Formula	Symmetry	System	measured	Method	Remark	Result
zirconium disulfide	-	sheet	-	HSE06	-	calculated VBM–CBM gap 2.1 eV
In2GaAlO6	R3	-	-	MACE-MPA-0 (machine-learned potential)	-	elastic stiffness coefficient c44 72.90 GPa; Poisson's ratio ν_H in the Hill approximation 0.291; longitudinal wave speed c_L in a polycrystal 6.582 km/s; transverse sound velocity v_t of the polycrystalline aggregate 3.571 km/s; Debye temperature from elastic constants 533.4 K
manganese telluride	P63/mmc	+1.2% isotropic strain within the (0001) plane	-	PBEsol	-	relative change in the (0001) interplanar spacing -0.986 %
HfCoNiSi2	I-4m2	-	-	PBE	-	density of states within about 0.2 eV of the Fermi energy 0.524 states/eV per atom; spin polarisation near the Fermi level 2.37 %; maximum spin magnetic moment on a single atom 0.613 μ_B
ThNiPb	P-62m	-	-	r²SCAN	-	D_calc 12.15 g/cm³; mean nearest-neighbor separation 2.848 angstrom; a 7.384 angstrom; c lattice constant 4.324 angstrom; mean bond length between the Ni site and its 9 nearest neighbours 2.976 angstrom
1T-hafnium diselenide	P-3m1	-	band gap 1.13 eV	GW (G0W0@PBE)	-	calculated VBM–CBM gap 1.0 eV
CuAuCo	P3m1	-	-	PW91	-	density of states within about 0.2 eV of the Fermi energy 0.869 states/eV per atom; maximum spin magnetic moment on a single atom 1.795 μ_B
B1 yttrium monoselenide	-	-1.2% isotropic strain within the (001) plane	-	LDA	without LO-TO splitting	highest Γ-point phonon frequency 238 cm^-1